Calculated properties

Q: What does DD-r2SCAN give for Ga on Zr's site in monoclinic ZrO2 [P21/c] (net spin 3 μB at charge +2 and 2 μB at charge +1) (remark: the same atoms are lower as another defect; the host also self-traps holes; such values missed their lab check)?
A: The Franck-Condon photoionization energy for hole release from charge +2 is 1.96 eV.

Q: What does HSE06 hybrid DFT give for a Ga dangling bond (backed by three N) after O addition, near the interface of SiO₂ on the polar faces of Al₀.₂₅Ga₀.₇₅N (0.6 Å into the Al0.25Ga0.75N from interface 1, the metal face, (0001), of Al0.25Ga0.75N against SiO2) (remark: one site in one model; the passivant doesn't stay bonded at the defect; the defect moves or rebonds away from this site)?
A: The net spin moment of the cell at charge +1 is 0.00 μ_B, the closest-neighbor bond length of the O atom, to N, charge state +1 is 1.479 angstrom and the IAO charge of the O atom, charge state +1 is -0.56 e.